Computed values

compound; case; method; remark; quadrupole coupling C_Q of ¹⁷O [MHz]
am-InGaZnO4; "O atom (bonded to 2 Ga and 1 Zn; 3.05 Å from the defect) at an O vacancy (charge 0; the missing O was bonded to 2 In and 2 Zn; nearest metals In at 1.7 Å, Zn at 1.8 Å, In at 2.4 Å, Ga at 3.0 Å and Zn at 3.5 Å)"; HSE06 on r²SCAN geometries; "such values missed their lab check; a learned potential made the glass; includes a lasting rearrangement of the glass"; 4.53